Computed values

HSE06 hybrid DFT run on wurtzite Al0.75Sc0.25N with Be on 12.5% of the cation sites and compensating vacancies on 4.17% of the N sites, stress-free, one quasi-random Al30Sc12Be6N46 cell (remark: the same calculation in r2SCAN+rVV10 missed its lab check; functionals disagree widely) finished: electromechanical coupling coefficient k_t² = 0.2 %
r2SCAN meta-GGA run on amorphous In-Zn-O with In:Zn = 1:3, O atom (bonded to 4 Zn; 3.06 Å from the defect) at an O vacancy holding one H (charge +1; as H on metal; the missing O was bonded to 4 Zn; nearest metals Zn at 1.7 Å, Zn at 2.0 Å, Zn at 2.4 Å, Zn at 2.6 Å and Zn at 3.4 Å) (remark: such values missed their lab check; a learned potential made the glass; includes a lasting rearrangement of the glass) finished: ¹⁷O quadrupole coupling C_Q (eQV_zz/h) = -2.15 MHz, asymmetry parameter of the nuclear quadrupole interaction = 0.73